DFT results

Compound & Space group & Functional & Remark & net spin moment [Bohr magnetons per atom] \\
\hline
Cs2Li2GeO4 & P-1 & r2SCAN & - & 0.00 \\
CuCr2O4(SO4)2 & P2_1/c & r2SCAN & the magnetic order is undecided & 0.06 \\
Cr3O8 & P-1 & r2SCAN & - & 0.00 \\
ZrH3(BH4) & P-43m & r2SCAN+D4 & - & 0.00 \\